Calculated properties

HSE gives Cs2Be2BrCl5 (space group Cm, No. 8) (remark: doubtful: it includes the strain energy of another functional's geometry) an E_mix (ref. CsBeCl3 and CsBeBr3, both C2/m) of 4.786 meV per atom.
HSE gives Cs2Be2Br5Cl (space group Cm, No. 8) (remark: doubtful: it includes the strain energy of another functional's geometry) an E_mix (ref. CsBeCl3 and CsBeBr3, both C2/m) of -3.747 meV per atom.